Simulation summary

* cubic Zn5Cd6Ni2 (space group I-43m): PBE average volume per atom 17.0 Å³ per atom
* trigonal Ga3InS4 (space group P3m1): r2SCAN+D4 average volume per atom 22.8 Å³ per atom
* rhombohedral BiSb3Se3Te3 (space group R3m), (001) in-plane biaxial strain of +1.6%: PBE+D3(BJ) average volume per atom 29.6 Å³ per atom
* monoclinic NiPt3GeSi3 (space group Pm), external pressure of 7.5 GPa: PBEsol average volume per atom 13.9 Å³ per atom
* trigonal Al3N2P (space group P3m1): LDA average volume per atom 12.9 Å³ per atom
* W4S7Se (space group P3m1), -0.5% biaxial strain in the (0001) plane: PBE+D3(BJ) average volume per atom 17.6 Å³ per atom
* AlSn (space group P-6m2), -1.5% uniaxial strain along [0001]: PBE average volume per atom 25.2 Å³ per atom
* tetragonal HfTaBa2O6 (space group P4/mmm): PBEsol average volume per atom 13.9 Å³ per atom